Calculated properties

compound; symmetry; system; functional; shortest sulfur-titanium distance [Å]; S offset from the closest perfect-lattice Ti position (a vacancy) [Å]
titanium (Ti); P6_3/mmc, #194; S–vacancy complex, sulfur with 10 Ti in its first coordination shell; r²SCAN; 2.59; 0.40